Computed values

At the r²SCAN+rVV10 level, Cr$_3$TeBr$_7$ (P3m1, No. 156) shows an exfoliation energy (E$_{exf}$) of 13.9 meV Å⁻².
According to r²SCAN+D4, AgI (P6$_3$/mmc, No. 194) has an exfoliation energy (E$_{exf}$) of 18.0 meV Å⁻².
At the optB86b-vdW level, AcCl$_2$F (P6$_3$/mmc, No. 194) shows an exfoliation energy (E$_{exf}$) of 15.1 meV Å⁻².
At the r²SCAN+rVV10 level, Li$_3$SbTe$_3$ (P31m, No. 157) shows an exfoliation energy (E$_{exf}$) of 12.3 meV Å⁻².
According to rev-vdW-DF2, BeSnF$_4$ (P4/n, No. 85) has an exfoliation energy (E$_{exf}$) of 24.4 meV Å⁻².
At the vdW-DF-cx level, ZrTiS$_6$ (Pm, No. 6) shows an exfoliation energy (E$_{exf}$) of 22.9 meV Å⁻².
At the r²SCAN+rVV10 level, Li$_2$AuTaTe$_4$ (I222, No. 23) shows an exfoliation energy (E$_{exf}$) of 17.7 meV Å⁻².
According to r²SCAN+rVV10, rhombohedral CrCl$_3$ has an exfoliation energy (E$_{exf}$) of 12.9 meV Å⁻².
At the r²SCAN+U+rVV10 level, CrVTeBr$_3$ (Pm, No. 6) shows an exfoliation energy (E$_{exf}$) of 13.4 meV Å⁻².
At the r²SCAN+rVV10 level, Ca$_2$CuO$_2$Br$_2$ (I4/mmm, No. 139) shows an exfoliation energy (E$_{exf}$) of 17.6 meV Å⁻².
At the vdW-DF3-opt2 level, MoO$_2$Cl$_2$ (Fmm2, No. 42) shows an exfoliation energy (E$_{exf}$) of 11.4 meV Å⁻².
At the r²SCAN+D4 level, AlOCl (Pmmn, No. 59) shows an exfoliation energy (E$_{exf}$) of 12.1 meV Å⁻².